1. cubic Sc2O3, Ti at the Sc position, on the 8a site with 6 O neighbours at a mean 2.12 Å, with the pure elements as reservoirs: HSE06 (remark: a hybrid suits this metal reservoir poorly; not checked against measurements) defect formation energy E^f for a mid-gap Fermi level 0.74 eV, energetically most favorable charge state, Fermi level halfway between VBM and CBM 1 e, formation energy in the +1 charge state with the Fermi level at the valence band maximum -2.12 eV, formation energy in the 0 charge state with the Fermi level at the valence band maximum 1.60 eV, formation energy in the -1 charge state with the Fermi level at the valence band maximum 6.98 eV